the reaction MoF6* → MoF5* + F* on Mo(110) | rev-vdW-DF2 (remark: the saddle is mainly another motion than the bond's breaking) | TS Mo···F distance (bond cleavage) 3.35 Å | magnitude of the TS imaginary frequency with the slab atoms held fixed 28 1/cm | net atomic Bader charges summed over the adsorbate in the transition state -1.51 e | zero-point energy correction to the forward activation energy -0.02 eV
the reaction Mo(NH3)F4* → Mo(NH3)F3* + F* on Mo/N-terminated β-Mo2N(001) | rev-vdW-DF2 | TS Mo···F distance (bond cleavage) 2.75 Å | magnitude of the TS imaginary frequency with the slab atoms held fixed 178 1/cm | net atomic Bader charges summed over the adsorbate in the transition state -1.39 e | zero-point energy correction to the forward activation energy -0.03 eV